DFT results

Q: What does DFT-PBEsol give for AlB2N2Sb (Cm)?
A: The enthalpy of formation is -0.5 eV per atom.

Task: estimate the PET-OMAD-S (machine-learned potential) result for Sn3N4 (I-43d).
Answer: G_Hill 42.04 GPa, Hill-averaged Young's modulus 109.9 GPa, elastic modulus C11 117.8 GPa, elastic modulus C12 84.01 GPa, elastic modulus C44 76.10 GPa and Voigt-Reuss-Hill Poisson ratio ν_VRH 0.308
When Sn3N4 (γ, spinel, Fd-3m) is measured, the shear modulus is 64 GPa (nanoindentation).